First-principles data

Formula  Case  Functional  Remark  Result
SiCl₄ adsorbate on the clean (110) face of rutile-structured GeO₂  coverage 0.93 per nm², reacted: split into SiCl3 (on O) and Cl (on Ge), 1 Si-Cl bond opened  rev-vdW-DF2//r²SCAN+rVV10  not checked against measurements; depends on the slab's thickness; other products may be lower  reactive adsorption energy from the gas (negative if exothermic) -1.62 eV
free-standing wurtzite (P6_3mc) GaN(101̄0) slab with 6 cation layers  -2% in-plane biaxial strain, unpassivated  r²SCAN on r²SCAN+rVV10 geometries  not checked against measurements  surface energy (mean of both faces, relative to the equally strained crystal) 2.01 J/m²; energy relative to the bulk wurtzite (P63mc) phase without strain 359.0 meV per cation; energy of the equally strained crystal that it was cut from relative to the bulk wurtzite (P63mc) phase without strain 27.1 meV per cation; magnitude of the difference between its faces' vacuum levels 0.00 eV